| crystal | symmetry | theory | calculated direct band gap [eV] |
|---|---|---|---|
| CFKO3Zn | P-6m2, #187 | HSE06@PBE | 3.167 |